Simulation summary

CmPS₃ in Pna2₁ was studied in r²SCAN+rVV10 (remark: the magnetic order is undecided), where its largest atom-resolved magnetic moment equals 6.70 μB, its μ_0M equals 0.00 T and its E(lowest non-FM order) − E(FM) equals -1 meV per magnetic atom.

CoSbO2(PO4) in P-1 was studied in r²SCAN+U+rVV10, where its largest atom-resolved magnetic moment equals 2.61 μB, its μ_0M equals 0.00 T and its E(lowest non-FM order) − E(FM) equals -1 meV per magnetic atom.

YScVO₄ in Pnma was studied in r²SCAN+U, where its largest atom-resolved magnetic moment equals 2.13 μB, its μ_0M equals 0.00 T and its E(lowest non-FM order) − E(FM) equals -112 meV per magnetic atom.

CrTiO₄ in Cmmm was studied in r²SCAN+U, where its largest atom-resolved magnetic moment equals 1.94 μB, its μ_0M equals 0.39 T, its abs((N_↑ − N_↓)/(N_↑ + N_↓)) at E_F equals 100 % and its E(lowest non-FM order) − E(FM) equals 28 meV per magnetic atom.

Within r²SCAN+U, Li₂CuFeRh₄O₉ in Cm is found to have a largest atom-resolved magnetic moment of 3.95 μB, a μ_0M of 0.00 T and an E(lowest non-FM order) − E(FM) of -27 meV per magnetic atom.

RuV₂O₅ in C2/c was studied in r²SCAN+U (remark: the magnetic order is undecided), where its largest atom-resolved magnetic moment equals 1.28 μB, its μ_0M equals 0.28 T and its abs((N_↑ − N_↓)/(N_↑ + N_↓)) at E_F equals 100 %.

Within r²SCAN+U+rVV10, La₂CoSnO₆ in P2₁/c is found to have a largest atom-resolved magnetic moment of 2.62 μB and an E(lowest non-FM order) − E(FM) of -5.2 meV per magnetic atom.

AgAu₂NpSe₆ in C2/m was studied in r²SCAN+rVV10 (remark: the magnetic order is undecided), where its largest atom-resolved magnetic moment equals 3.05 μB, its μ_0M equals 0.00 T and its abs((N_↑ − N_↓)/(N_↑ + N_↓)) at E_F equals 0.00 %.

ZnFeO2 in Cm was studied in r²SCAN+U, where its largest atom-resolved magnetic moment equals 3.28 μB, its μ_0M equals 0.00 T and its E(lowest non-FM order) − E(FM) equals -71 meV per magnetic atom.

Within DFT-r2SCAN, Ti2Nb7MoTe12S4 in P-6m2 (remark: the magnetic order is undecided) is found to have a largest atom-resolved magnetic moment of 0.90 μB, a μ_0M of 0.05 T, an abs((N_↑ − N_↓)/(N_↑ + N_↓)) at E_F of 46 % and an E(lowest non-FM order) − E(FM) of 0.0 meV per magnetic atom.

Fe₈Ga₃O₁₆ in Cmc2₁ was studied in r²SCAN+U (remark: the magnetic order is undecided), where its largest atom-resolved magnetic moment equals 3.93 μB and its μ_0M equals 0.00 T.

Zn2Ga3MoO8 in P2221 was studied in DFT-r2SCAN, where its largest atom-resolved magnetic moment equals 1.16 μB, its μ_0M equals 0.00 T and its E(lowest non-FM order) − E(FM) equals -216 meV per magnetic atom.

Within r²SCAN+U+rVV10, CoSnF7 in P-1 is found to have a largest atom-resolved magnetic moment of 3.11 μB, a μ_0M of 0.00 T and an E(lowest non-FM order) − E(FM) of -92 meV per magnetic atom.

ReMnGe2 in R3 was studied in DFT-r2SCAN, where its largest atom-resolved magnetic moment equals 3.41 μB, its μ_0M equals 0.00 T, its abs((N_↑ − N_↓)/(N_↑ + N_↓)) at E_F equals 0.00 % and its E(lowest non-FM order) − E(FM) equals -40 meV per magnetic atom.

LaMnGa3 in Pm-3m was studied in SCAN, where its largest atom-resolved magnetic moment equals 2.15 μB, its μ_0M equals 0.00 T, its abs((N_↑ − N_↓)/(N_↑ + N_↓)) at E_F equals 0.00 % and its E(lowest non-FM order) − E(FM) equals -246 meV per magnetic atom.

Within r²SCAN+rVV10, Cr₂InAs₃ in Cmc2₁ is found to have a largest atom-resolved magnetic moment of 3.04 μB, a μ_0M of 0.00 T, an abs((N_↑ − N_↓)/(N_↑ + N_↓)) at E_F of 0.00 % and an E(lowest non-FM order) − E(FM) of -9 meV per magnetic atom.